Computed values

1. MnCrO4 [Cmcm]: r2SCAN+U (remark: without LO-TO splitting) highest zone-center phonon frequency 948 cm⁻¹